First-principles data

At the r2SCAN+rVV10 with HSE06 band edges level, the point defect Pd_In in InSb-I (Δμi = 0 for all elements, relative to the elemental phases) (remark: an unsure finite-size correction; not checked against measurements) shows a defect formation energy E^f for a mid-gap Fermi level of 1.76 eV and a stable charge state q at midgap EF of 0.00 e.
According to r2SCAN+rVV10, the band of the Si-O stretch of O bonded to Hf and Si (mixed with the Hf-O stretch of O bonded to Hf and Si; one mode per cell) at the reacting site after the step Hf-O-H* + Hf(NMe2)4 → Hf-O-Hf(NMe2)3* + HNMe2 (earlier: HfCl4 binds at O-H and loses Cl as HCl, then H2O replaces the grafted group's Cl with OH, releasing HCl (three times)) on α-cristobalite SiO2(101) with 4.9 single silanols per nm² (1.6 nm² cell) (remark: not checked against measurements; the product may have lower forms) has an absolute IR intensity A per cell (E-field perpendicular to the surface) of 290 km/mol.
At the LAK on r2SCAN geometries level, an H atom (of a hydroxyl; nearest O at 0.980 and 2.00 Å; its O has Zn at 1.98 Å (which has 4 O), In at 2.23 Å (6 O)) at interstitial H (charge -1; as a hydroxyl; nearest metals Zn at 2.4 Å, Zn at 2.5 Å, In at 2.7 Å, In at 3.0 Å and Zn at 3.1 Å) in amorphous In-Ga-Zn oxide (In:Ga:Zn = 5:1:3) (remark: such values missed their lab check, which had only other elements; a learned potential made the glass; it may ionize in a larger cell; metals trap two of the electrons, and in HSE06 such forms are almost never as stable as charge +1) shows a NQCC C_Q for ²H of 0.249 MHz and an asymmetry parameter η of the electric field gradient tensor of 0.03.
At the ωB97M-V/C-PCM//B3LYP-D4 level, the aqueous reaction Si(CH3)3(NHSiF3) + H3PO4 → Si(CH3)3(NH2) + SiF3(OP(O)(OH)2) (undissociated molecules at 1 mol/L in pure water, no explicit solvent) (remark: checked against only a few measurements) shows a change in Gibbs energy on reaction at 25 °C of -0.8 kJ mol⁻¹.
According to r2SCAN on HSE06 geometries, Al on In's site next to Al on In's site in bixbyite In2O3 (Ia-3) (charge +1, spin 1/2, on the In site with 6 O at a mean 2.18 Å and the In site with 6 O at a mean 2.19 Å, about C1 symmetry, nucleus: O with 1 Al at 1.88 Å and 2 In at 2.32 to 2.34 Å, with the most spin) (remark: in a test radical the isotropic part was over 25% off the all-electron value) has a Fermi contact hyperfine coupling a_iso of ¹⁷O of -80.3 MHz and an electron–nuclear dipolar coupling constant T for ¹⁷O (A∥ = A_iso + 2T) of -101 MHz.
According to r2SCAN-D4//ωB97X-D3(BJ), the gas-phase ligand exchange Pt(CH3)2(cod) + AlH(CH3)2 → PtH(CH3)(cod) + Al(CH3)3 (cod: 1,5-cyclooctadiene) (remark: not checked against measurements) has a heat of reaction ΔH at 298 K of -39.9 kJ mol⁻¹.
At the DFT-r2SCAN level, Al diffusion along the Σ7 (321)[-111] symmetric tilt grain boundary in bcc Mo (remark: this method missed its lab check) shows a solute segregation energy from the preferred site in bulk molybdenum (negative for binding) of -0.40 eV.
At the RPBE on r2SCAN geometries level, Ga diffusion by exchange with a vacancy in hexagonal Ti3SiC2 (P63/mmc) (substitutional on the Si site, paired with V_Si) (remark: the same calculation in r2SCAN missed its lab check; diffusion in real samples may be far faster) shows a Q with thermal equilibrium vacancies (relative to bulk Si) of 2.83 eV.
At the PBEsol on HSE06 geometries level, Al on Ga's site next to Cd on Ga's site in wurtzite GaN (P63mc) (charge 0, spin 1/2, about Cs symmetry, nucleus: N with 3 Ga at 1.94 to 1.95 Å and 1 Cd at 2.26 Å, with the most spin) shows an isotropic ¹⁴N hfcc of 8.28 MHz, a dipolar hyperfine coupling T of ¹⁴N (A∥ = A_iso + 2T) of 12.9 MHz, a CQ(¹⁴N) of 1.23 MHz and a spin-up minus spin-down electron count in the atom's Voronoi cell of 0.272 electrons.
According to PBEsol on r2SCAN+rVV10 geometries, (001)-oriented polar orthorhombic Hf0.5Zr0.5O2 (space group Pca2_1) between short-circuited (110)-oriented molybdenum electrodes (8 cation planes thick, ordered alloy, bcc Mo strained to fit the film, abrupt single-domain model, polarization counted from cubic fluorite, with W in place of all the outermost cations and 1 O added for each outermost cation at its top interface, polarized away from the top interface) (remark: not checked against measurements; the film became distorted at an interface) has a top-interface n-type SBH change from its stoichiometric value of 0.77 eV.
According to harmonic transition-state theory on r2SCAN+rVV10//rev-vdW-DF2, the reaction Mo(N(CH3)2)4* → Mo(CH3NCH2)(N(CH3)2)3* + H* on Si-terminated Mo5Si3(110) (remark: the same calculation in rev-vdW-DF2 missed its lab check on barriers) has a lg(k_fwd/s⁻¹) at 200 °C of 3.3, a lg(k_fwd/s⁻¹) at 300 °C of 5.0, a lg(k_fwd/s⁻¹) at 400 °C of 6.2, a log10 of the reverse rate constant in s⁻¹ at 300 °C, per site at unit coverages of 1.3 and a log10 of the fraction of gas-phase collisions with the surface that lead to reaction at 300 °C of 0.0.
According to PBEsol on HSE06 geometries, a vanadium-for-Si substitution in beta-Si3N4 (charge -1, spin 1, about Cs symmetry, nucleus: Si with 4 N at 1.67 to 1.75 Å, 2.96 Å from the atom with the most spin, mean of 2 alike) (remark: the isotropic part lacks core polarization) has an A_iso(²⁹Si) of -15.7 MHz and a silicon-29 dipolar hyperfine coupling constant (A∥ − A_iso)/2 of -0.81 MHz.
According to HISS, a near-interface V_Si at SiO2/relaxed Si0.75Ge0.25(001) (depth 7.9 Å in Si0.75Ge0.25 from interface 1, site bonded to 1 Ge and 3 Si, EF at VBM of Si0.75Ge0.25, relative to Si) (remark: one site in one model; not checked against measurements) has a defect formation energy in charge state +2 of 4.45 eV, a defect formation energy in charge state +1 of 4.25 eV, a defect formation energy in charge state 0 of 4.52 eV and a defect formation energy in charge state -2 of 6.16 eV.
According to RPBE, Hf impurity at the coincidence interface of (110)-oriented Mo and (0001)-oriented Ru (areal solute density 1/1.05 nm⁻², commensurate 15:16 surface cells, θ = 24.7°, ε(Ru) = 3%, 0.9%) (remark: the same calculation in r2SCAN missed its lab check; an idealized interface, with no sites tried inside the Ru) has a Rice-Wang change in work of separation per solute atom, solute on the Mo fracture surface (negative if embrittling) of -0.33 eV.
At the r2SCAN+rVV10 on rev-vdW-DF2 geometries level, an ordered monolayer of the phosphonic acid C2H7O3P (R-PO(OH)2 → RPO3H* + ½ H2, R = ethyl) on bare Ir(111) substrate (remark: not checked against measurements; a thicker slab probably binds a little more strongly; a small difference, which magnifies errors) shows a differential reaction energy per molecule from 3.93 to 4.49 molecules/nm² (negative = favorable) of -1.2 eV and a differential reaction energy per molecule from 4.49 to 5.24 molecules/nm² (negative = favorable) of -1.7 eV.
At the DFT-r2SCAN level, an In atom (with a share of the trapped electrons; neighbours O at 2.07, 2.10 and 2.19 Å; nearest metal In at 2.66 Å; 1.47 Å from the defect) at an O vacancy (charge 0; the missing O was bonded to 3 In; nearest metals In at 1.5 Å, In at 2.3 Å, In at 2.8 Å, In at 3.8 Å and In at 3.9 Å) in amorphous In-Ga-Zn oxide (In:Ga:Zn = 4:1:1) (remark: such values missed their lab check, which had only other elements; a learned potential made the glass; includes a lasting rearrangement of the glass) shows a C_Q(¹¹⁵In) of -451 MHz and an asymmetry parameter η of the electric field gradient tensor of 0.30.